First-principles data

Calculations on a vacancy of Zn in wurtzite ZnO in P63mc (charge -1, spin 1/2, about Cs symmetry, nucleus: Zn with 4 O at 1.96 to 1.98 Å, 3.56 Å from the atom with the most spin) with PBEsol on HSE06 geometries yield an eQV_zz/h (⁶⁷Zn) of -1.12 MHz and an atomic spin population (Voronoi partitioning) of 0.002 electrons.